Simulation summary

1. amorphous In-Ga-O with In:Ga = 3:1, In atom (neighbours O at 2.19, 2.21, 2.21, 2.22 and 2.23 Å; H at 1.78 Å; nearest metal In at 3.11 Å; 1.78 Å from the defect) at an O vacancy with one H 3.6 Å away (charge -1; as H on metal; the missing O was bonded to 3 In and 1 Ga; the metals nearest to the vacant site are Ga at 1.3 Å, In at 1.7 Å, In at 2.6 Å, In at 2.6 Å and In at 3.7 Å): r2SCAN ΔSCF (remark: not checked against measurements; a learned potential made the glass; metals trap two of the electrons, and in HSE06 such forms are almost never as stable as charge +1; without the cell's charged background, about 0.2 eV higher per unit of positive charge) indium 3d core-level binding energy minus its mean value in the film without defects -0.03 eV
2. amorphous In-Zn oxide (In:Zn = 5:1), In atom (neighbours O at 2.07, 2.13, 2.18 and 2.19 Å; H at 1.86 Å; nearest metal In at 3.18 Å; 1.86 Å from the defect) at an O vacancy holding two H (charge +2; as one H on metal and a hydroxyl; the missing O was bonded to 3 In; nearest metals In at 2.0 Å, In at 2.1 Å, In at 2.3 Å, Zn at 3.4 Å and In at 3.6 Å): HSE06 ΔSCF on r2SCAN geometries (remark: not checked against measurements; a learned potential made the glass; without the cell's charged background, about 0.2 eV higher per unit of positive charge) indium 3d core-level binding energy minus its mean value in the film without defects 0.56 eV
3. amorphous In-Zn-O with In:Zn = 1:2, In atom (with a share of the trapped electrons; neighbours O at 2.14, 2.15 and 2.20 Å; nearest metal Zn at 2.58 Å; 1.81 Å from the defect) at an O vacancy (charge 0; the missing O was bonded to 2 In and 2 Zn; nearest metals In at 1.8 Å, Zn at 1.8 Å, Zn at 2.5 Å, In at 2.7 Å and Zn at 3.1 Å): HSE06 ΔSCF on r2SCAN geometries (remark: not checked against measurements; a learned potential made the glass) indium 3d core-level binding energy minus its mean value in the film without defects -0.29 eV